DFT results

[HLE17] Al2PSb (space group I-42d), Sn_{Sb}, 1 of 16 replaced: net spin moment of the cell = 0.985 μB, largest spin moment on one atom = 0.220 μB
[optB86b-vdW] SnGeSi6 (space group Pmm2), V_{Sn}^0, periodic cell with 32 atoms (remark: doubtful): net spin moment of the cell = 0.002 μB
[r2SCAN] MgCd5Te6 (space group P-4m2), V_{Cd}^0 (site 2 of 3), periodic cell with 24 atoms (remark: doubtful): net spin moment of the cell = 0.295 μB, largest spin moment on one atom = 0.085 μB
[r²SCAN+rVV10] CsLaSTe (space group R3m), neutral Cs vacancy, 28-atom cell (remark: doubtful: the moment doesn't fit the electron count, so bands are partly filled on this k-mesh): net spin moment of the cell = 0.554 μB, largest spin moment on one atom = 0.073 μB
[r²SCAN+D3(BJ)-ATM] Sn2O3, P substituting for Sn (6-fold site) in a sheet, 1 in 12 (remark: doubtful): net spin moment of the cell = 0.333 μB, largest spin moment on one atom = 0.012 μB
[mTASK] Ge2As2Te5 (space group P-3m1), vanadium dopant on a germanium site, 1 of 8 replaced: net spin moment of the cell = 3 μB, largest spin moment on one atom = 2.793 μB
[PBEsol] silver aluminium sulfide (AgAlS2) (space group P3m1), Cr_{Ag}, 1 of 9 replaced: net spin moment of the cell = 5 μB, largest spin moment on one atom = 3.756 μB
[PBEsol] YSc4In3N8 (space group C2/m), C_{N} (next to 2 In, 2 Sc and 2 Y), 1 of 16 replaced (remark: doubtful): net spin moment of the cell = 0.378 μB, largest spin moment on one atom = 0.135 μB
[PBEsol] K2CaMgAs2 (space group P-4m2), Si_{As}, 1 of 8 replaced: net spin moment of the cell = 1 μB, largest spin moment on one atom = 0.412 μB
[AM05+U] SrFeO6I (space group P312), V_{O}^0, periodic cell with 27 atoms (remark: not the ground state): net spin moment of the cell = 15 μB, largest spin moment on one atom = 4.266 μB
[HLE16] H8CdCuO4Cl4 (space group P-1), N substituting for O (2-fold site), 1 in 8: net spin moment of the cell = 0.999 μB, largest spin moment on one atom = 0.462 μB
[r2SCAN] La3Mn2Sb3O14 (space group R-3m), Bi_{Mn} (8-fold site), 1 of 4 replaced (remark: doubtful: the moment doesn't fit the electron count, so bands are partly filled on this k-mesh): net spin moment of the cell = 14.91 μB, largest spin moment on one atom = 4.401 μB
[r²SCANh] B1 zinc oxide, vanadium dopant on a zinc site, with 3.7% vanadium: net spin moment of the cell = 2.993 μB, largest spin moment on one atom = 2.571 μB
[HSEsol] molybdenum mononitride (MoN) (space group P3m1), Cr_{Mo}, 1 of 18 replaced: net spin moment of the cell = 3.658 μB, largest spin moment on one atom = 3.083 μB
[MS2] Cd6S5Se (space group Cm), V_{Cd}^0 (site 3 of 6), periodic cell with 36 atoms (remark: doubtful: the moment doesn't fit the electron count, so bands are partly filled on this k-mesh): net spin moment of the cell = 1.266 μB, largest spin moment on one atom = 0.245 μB
[r2SCAN] triclinic silver dimolybdate, Mn_{Ag} (5-fold site), 1 of 8 replaced (remark: doubtful: the moment doesn't fit the electron count, so bands are partly filled on this k-mesh): net spin moment of the cell = 4.667 μB, largest spin moment on one atom = 4.185 μB
[PBEsol] CuFeI4 (space group C2), Cd_{Fe}, 1 of 6 replaced (remark: doubtful: the moment doesn't fit the electron count, so bands are partly filled on this k-mesh): net spin moment of the cell = 4.178 μB, largest spin moment on one atom = 3.426 μB
[vdW-DF2] lithium hexatitanate (Li2Ti6O13) (space group C2/m), Ta_{Ti} (site 2 of 3), 1 of 12 replaced: net spin moment of the cell = 0.999 μB, largest spin moment on one atom = 0.218 μB
[WC] sinoite (disilicon dinitride oxide), Co_{Si}, 1 of 16 replaced: net spin moment of the cell = 5 μB, largest spin moment on one atom = 2.849 μB
[LMBJ] zircon-type LuVO4 (space group I41/amd), Fe substituting for V, 1 in 6: net spin moment of the cell = 3 μB, largest spin moment on one atom = 1.930 μB
[PBEsol] Fr2LiInCl6 (space group Fm-3m), neutral Fr vacancy, 30-atom cell (remark: doubtful): net spin moment of the cell = 0.378 μB, largest spin moment on one atom = 0.052 μB
[PBEsol] ScCu2InO4 (space group R-3m), Cu_{In}^0, periodic cell with 32 atoms (remark: doubtful): net spin moment of the cell = 1.999 μB
[HSE06] Ga6AlPAs6 (space group R3m), Cu_{i}^0, periodic cell with 42 atoms (remark: doubtful): net spin moment of the cell = 0.500 μB, largest spin moment on one atom = 0.039 μB
[PBEsol] M'-gadolinium tantalate, Bi_{Ta}, 1 of 4 replaced: net spin moment of the cell = 28 μB, largest spin moment on one atom = 6.871 μB